Calculated properties

alpha-GeTe (R3m), (11-20) surface, 12.5 Å film / PBE / E<sub>vac</sub> − E<sub>CBM</sub> 4.05 eV; vs lab value: GeTe (R3m): electron affinity 4.2 eV (2e+20 carriers per cm³, from Al-Al2O3-GeTe junction, tunnelling)